Simulation summary

Crystal  Space group  System  Method  Remark  Result
C6H8N2O2Se  P21/c  on the lattice of C6H8N2O2S  HSE06+D3(BJ)  doubtful  directional harmonic mean hole mass ⟨1/mh*⟩⁻¹ 4.140 mₑ
Mg3Zn3S5Se  P1  uniaxial [100] strain of -1.2%  DFT-PBEsol  -  directional harmonic mean hole mass ⟨1/mh*⟩⁻¹ 0.594 mₑ; strain energy Es 0.643 meV per atom; uniaxial stress (tension positive) -0.746 GPa
CuH4WNTe4  I-4  -  DFT (LDA)  -  directional harmonic mean hole mass ⟨1/mh*⟩⁻¹ 0.658 mₑ
tricalcium tungstate (Ca3WO6)  Fm-3m  -  mBJ  doubtful  directional harmonic mean hole mass ⟨1/mh*⟩⁻¹ 1.855 mₑ
Li8SnGeO8  Amm2  -  rMGGAC  -  directional harmonic mean hole mass ⟨1/mh*⟩⁻¹ 1.747 mₑ
sodium hexafluorotantalate (NaTaF6)  R-3m  -  DFT (r2SCAN)  doubtful  directional harmonic mean hole mass ⟨1/mh*⟩⁻¹ 5.098 mₑ
SrCu6F8  R-3  -  DFT-PBEsol  doubtful  directional harmonic mean hole mass ⟨1/mh*⟩⁻¹ 5.925 mₑ
C3H5NS2  P-1  P = 4.5 GPa  rVV10  -  directional harmonic mean hole mass ⟨1/mh*⟩⁻¹ 0.985 mₑ
Cd2Be4Se3Te3  P3m1  -  DFT-PBEsol  -  directional harmonic mean hole mass ⟨1/mh*⟩⁻¹ 0.341 mₑ; Voigt–Reuss–Hill shear modulus 27.65 GPa; Young's modulus E in the Hill approximation 71.41 GPa; elastic stiffness coefficient c11 91.57 GPa; elastic stiffness coefficient c12 34.55 GPa
C2I4O2Pt2  C2/c  (010) biaxial strain, ε = +1.6%  rVV10  doubtful  directional harmonic mean hole mass ⟨1/mh*⟩⁻¹ 2.017 mₑ
ScGe3O6H3  R3m  P = 3 GPa  BLYP  -  directional harmonic mean hole mass ⟨1/mh*⟩⁻¹ 3.500 mₑ
C14H16N2S6  P-1  at 4 GPa  MVS  doubtful  directional harmonic mean hole mass ⟨1/mh*⟩⁻¹ 1.277 mₑ
ZrSi3C4  Amm2  -  revTPSS  -  directional harmonic mean hole mass ⟨1/mh*⟩⁻¹ 1.276 mₑ
HfSn4Se10  P-3m1  (0001) biaxial strain, ε = -1%  rev-vdW-DF2  -  directional harmonic mean hole mass ⟨1/mh*⟩⁻¹ 0.291 mₑ; strain energy Es 2.026 meV per atom; mean in-plane normal stress in the tension-positive convention -1.217 GPa
SnPbMg2Se2Te2  P3m1  -1% biaxial strain in the (0001) plane  TASK  -  directional harmonic mean hole mass ⟨1/mh*⟩⁻¹ 0.624 mₑ; median optical excitation energy 4.985 eV
Li5NBr2  Immm  -  hybrid DFT (HSE06)  doubtful  directional harmonic mean hole mass ⟨1/mh*⟩⁻¹ 4.859 mₑ
Rb2TaNbO6  Imm2  fixed K2TaNbO6 cell  hybrid DFT (HSE06)  doubtful  directional harmonic mean hole mass ⟨1/mh*⟩⁻¹ 1.364 mₑ
Mg4SSe2Te  C222  ordered variant in C222  HLE17  -  directional harmonic mean hole mass ⟨1/mh*⟩⁻¹ 1.544 mₑ
BaCa3Mg4Sb4H4  I4mm  -  DFT (r2SCAN)  -  directional harmonic mean hole mass ⟨1/mh*⟩⁻¹ 0.488 mₑ; Voigt–Reuss–Hill shear modulus 24.26 GPa; Young's modulus E in the Hill approximation 60.22 GPa; elastic stiffness coefficient c11 74.06 GPa; elastic stiffness coefficient c12 29.72 GPa
In5AlP6  Pm  +2.25% biaxial strain in the (010) plane, other dimensions held  DFT-PBEsol  -  directional harmonic mean hole mass ⟨1/mh*⟩⁻¹ 0.129 mₑ; strain energy Es 12.12 meV per atom; mean in-plane normal stress in the tension-positive convention 3.385 GPa
Cs2AgAuCl6  I4/mmm  +2.4% uniaxial strain along [001], other dimensions held  optB88-vdW  -  directional harmonic mean hole mass ⟨1/mh*⟩⁻¹ 0.369 mₑ
Zr3WN6  Cmc21  -  DFT (r2SCAN)  -  directional harmonic mean hole mass ⟨1/mh*⟩⁻¹ 1.646 mₑ
C2H6Hg  P21/c  -  HSE06+D3  doubtful  directional harmonic mean hole mass ⟨1/mh*⟩⁻¹ 2.318 mₑ
scheelite lutetium niobate  I41/a  -  DFT-PBEsol  -  directional harmonic mean hole mass ⟨1/mh*⟩⁻¹ 1.941 mₑ
WAlO4  C2/m  (100) biaxial strain, ε = +1%  DFT (LDA)  doubtful  directional harmonic mean hole mass ⟨1/mh*⟩⁻¹ 6.809 mₑ
Li2BaNb2O7  I4/mmm  -  WC  -  directional harmonic mean hole mass ⟨1/mh*⟩⁻¹ 1.436 mₑ
MgBeZn4Se6  P3m1  -  SCAN+rVV10  -  directional harmonic mean hole mass ⟨1/mh*⟩⁻¹ 0.382 mₑ
Cd4GeSiO8  P2/m  (010) biaxial strain, ε = +1.6%  DFT (r2SCAN)  doubtful: two programs disagree under PBEsol  directional harmonic mean hole mass ⟨1/mh*⟩⁻¹ 1.804 mₑ
Ba2Bi2O5  Ima2  -  mTASK  -  directional harmonic mean hole mass ⟨1/mh*⟩⁻¹ 0.327 mₑ
sodium bismuth sulfide (NaBiS2)  Cm  -  DFT-PBEsol  doubtful  directional harmonic mean hole mass ⟨1/mh*⟩⁻¹ 0.898 mₑ
FrKNaAs  P-3m1  -  r2SCAN+D3(BJ)+SOC  doubtful: it relaxed to a cell whose proportions differ from the given one's by over 8%  directional harmonic mean hole mass ⟨1/mh*⟩⁻¹ 1.054 mₑ
zirconium disulfide (ZrS2)  -  two-dimensional structure  DFT (LDA)  -  directional harmonic mean hole mass ⟨1/mh*⟩⁻¹ 0.249 mₑ